First-principles data

When Mg3BiSb [P3m1] is calculated with r²SCAN, the relative mass loss Δm/m0 for the first Mg removal step is 9.0 %.